DFT results

## 3-atom Ir cluster on TiN(111), with a full layer of O in the places of the next N, and H on one O in three, most stable horizontal arrangement
r2SCAN+rVV10 results
remark: an idealized termination
r_min(Ir-Ir) within the cluster: 2.25 Å
minimum distance to surface O atoms: 2.01 Å
net atomic charge summed over the cluster, Bader method: 0.35 e
Hirshfeld-partitioned net spin moment on the supported cluster: 1.6 μB
cluster adhesion energy referenced to the unrelaxed gas-phase cluster in its supported shape (positive means bound): 2.73 eV

## cluster of 2 iridium atoms on a silanized, (101)-oriented α-cristobalite SiO2 substrate with 2.4 trimethylsilyloxy and 2.4 OH groups per square nanometre, most stable horizontal arrangement
r2SCAN+rVV10 results
remark: may include a change of the surface itself; an atom lies within the surface
r_min(Ir-Ir) within the cluster: 2.23 Å
minimum distance to surface H atoms: 2.24 Å
net atomic charge summed over the cluster, Bader method: 0.04 e
Hirshfeld-partitioned net spin moment on the supported cluster: 3.8 μB
cluster adhesion energy referenced to the unrelaxed gas-phase cluster in its supported shape (positive means bound): 1.62 eV

## adsorbed iridium cluster of 6 atoms on the clean W-terminated WC(0001) surface, most stable horizontal arrangement
r2SCAN+rVV10 results
r_min(Ir-Ir) within the cluster: 2.67 Å
minimum distance to surface W atoms: 2.50 Å
net atomic charge summed over the cluster, Bader method: -3.79 e
Hirshfeld-partitioned net spin moment on the supported cluster: 1.2 μB
cluster adhesion energy referenced to the unrelaxed gas-phase cluster in its supported shape (positive means bound): 27.37 eV

## a 4-atom Ir cluster on Pt(111), lowest heaped or upright form
r2SCAN+rVV10 results
remark: includes a change of the slab's own moment
r_min(Ir-Ir) within the cluster: 2.43 Å
minimum distance to surface Pt atoms: 2.55 Å
net atomic charge summed over the cluster, Bader method: 0.38 e
Hirshfeld-partitioned net spin moment on the supported cluster: 2.0 μB
cluster adhesion energy referenced to the unrelaxed gas-phase cluster in its supported shape (positive means bound): 11.45 eV